Computed values

crystal & functional & remark & result \\
\hline
single-layer InSe in contact with Y (0001) & r2SCAN+rVV10 & the sheet didn't stay whole & work of separation without relaxation 5.17 J/m²; equilibrium interlayer distance d$_{eq}$ 1.60 angstrom; work function Φ of the contact 3.33 eV; change in vacuum level upon adsorption of the 2D material 1.81 eV \\
Fm-3m HoS(100) on I-42d CuAlTe2(001) & r2SCAN+rVV10 & - & shortest nearest-neighbor distance across the interface 2.85 angstrom; interface dipole potential step ΔV -3.06 eV \\
Pt (111)/AsS$_2$ (100) & r2SCAN+rVV10 & - & shortest nearest-neighbor distance across the interface 2.25 angstrom; interface dipole potential step ΔV 0.857 eV \\
Pm-3m ScAl3(110) on Fm-3m Co2MnGa(110), fit 3 & r2SCAN+rVV10 & - & interface separation energy 3.02 J/m²; shortest nearest-neighbor distance across the interface 2.35 angstrom; Φ(film) − Φ(substrate) -0.679 eV \\
P-31m InSiTe3(0001) on Fm-3m SnF3(111) & r2SCAN+rVV10 with HSE06 band edges & - & hole barrier from the film into the substrate 1.76 eV; electron barrier from the substrate into the film -1.34 eV \\
bilayer with PtSTe on top of W$_{0.75}$Mo$_{0.25}$S$_2$ & r2SCAN+rVV10 with HSE06 band edges & - & electron barrier from the bottom layer into the top layer 0.106 eV \\
RbBr (110)/SnO$_2$ (110), coincidence cell 2 & r2SCAN+rVV10 with HSE06 band edges & - & hole barrier from the film into the substrate -0.0442 eV; electron barrier from the substrate into the film 2.46 eV \\
Ge$_2$Sb$_2$Te$_5$ (0001)/Ag$_3$PS$_4$ (010) & r2SCAN+rVV10 & - & interface separation energy 0.295 J/m²; shortest nearest-neighbor distance across the interface 2.95 angstrom; interface dipole potential step ΔV -0.414 eV \\
Hf3Zr on amorphous Al2O3 & r2SCAN with HSE06 band edges & a learned potential made the glass; doubtful & p-type SBH 4.77 eV \\
bilayer with HfS$_2$ on top of PdSe$_2$ & r2SCAN+rVV10 & - & interlayer binding energy 14.1 meV/Å^2; van der Waals gap 3.24 angstrom; potential step due to the interface dipole 0.0883 eV \\
Fm-3m LiH(100) on P4mm BaTiO3(100) & r2SCAN+rVV10 & - & interface separation energy 1.54 J/m²; shortest nearest-neighbor distance across the interface 1.95 angstrom; interface dipole potential step ΔV -0.426 eV \\
P-3m1 HfS2(0001) on P-1 Te3SeO8(001) & r2SCAN+rVV10 & - & interface separation energy 0.214 J/m²; shortest nearest-neighbor distance across the interface 3.15 angstrom; interface dipole potential step ΔV 0.0102 eV \\